{"formula": "trigonal Al4C4Ti", "sg": "#164", "case": "on the lattice of Al4ZrC4", "xc": "PBE", "electronic DOS in a window of about ±0.4 eV centered on the Fermi energy [states/eV per atom]": 0.154}